We ran DFT (LDA) on a sheet of molybdenum trisulphide (-0.5% biaxial strain in its plane) (remark: doubtful: the cell may not be fully relaxed) and found that its electron affinity is 5.72 eV.
We ran DFT-r2SCAN on a sheet of ordered WSe1.5Te0.5 (remark: doubtful) and found that its electron affinity is 3.74 eV.
When a sheet of molybdenum(IV) sulfide is calculated with DFT-r2SCAN, the electron affinity is 4.39 eV.
We ran HSE06@PBE on a sheet of InGaTe2 (remark: doubtful) and found that its electron affinity is 3.58 eV.
When a sheet of PbSn3O4 (lead tin oxide) (-1.2% uniaxial strain along a shortest lattice vector) is calculated with DFT-PBEsol (remark: doubtful), the electron affinity is 2.12 eV.
We ran DFT-r2SCAN on a sheet of molybdenum(IV) selenide and found that its electron affinity is 3.85 eV.
When a sheet of PtSnS2Se2 (+1.2% biaxial strain in its plane) is calculated with rVV10 (remark: doubtful), the electron affinity is 5.16 eV.
We ran HSE03 on a sheet of cobalt dichloride (-1.5% uniaxial strain along a shortest lattice vector) and found that its electron affinity is 4.08 eV.
When a sheet of molybdic oxide (-1.2% biaxial strain in its plane) is calculated with DFT-PBE, the electron affinity is 6.95 eV.
When a sheet of MoSTe is calculated with DFT-PBE (remark: doubtful), the electron affinity is 3.37 eV.
When a sheet of ordered W0.5Mo0.5S2 is calculated with DFT-PBE, the electron affinity is 4.08 eV.
We ran DFT-PBE on a sheet of SnHfSeS3 (+2% uniaxial strain along a shortest lattice vector, other dimensions held) and found that its electron affinity is 6.44 eV.
When a sheet of GeBiSbTe4 is calculated with DFT (LDA) (remark: doubtful), the electron affinity is 4.93 eV.
When a sheet of BAs is calculated with SCAN, the electron affinity is 4.09 eV.
We ran DFT-PBEsol on a sheet of CaCdCl4 (calcium cadmium chloride) (on the lattice of CaZnCl4) and found that its electron affinity is 3.71 eV.
We ran DFT-PBE on a sheet of platinum(IV) selenide (+1.2% biaxial strain in its plane) and found that its electron affinity is 4.40 eV.
We ran DFT-PBEsol on a sheet of tungsten sulfide selenide (remark: doubtful) and found that its electron affinity is 3.65 eV.
When a sheet of BiSbSeTe2 is calculated with DFT-PBEsol, the electron affinity is 4.62 eV.
We ran DFT-HSE06 on a sheet of CaMg2I6 and found that its electron affinity is 2.39 eV.
When a sheet of GaSe (-2% biaxial strain in its plane) is calculated with DFT-r2SCAN, the electron affinity is 3.32 eV.
We ran SCAN on a sheet of GeSc2Te4 (+2.4% uniaxial strain along a shortest lattice vector) and found that its electron affinity is 4.55 eV.
When a sheet of Sb2SeTe2 (+1% uniaxial strain along a shortest lattice vector) is calculated with PBE+D3(BJ)+SOC (remark: doubtful), the electron affinity is 4.86 eV.
When a sheet of Hf3S4Se2 (+1.5% biaxial strain in its plane) is calculated with DFT-PBEsol, the electron affinity is 4.99 eV.
When a sheet of Cd2SSe is calculated with DFT-PBE (remark: doubtful), the electron affinity is 4.72 eV.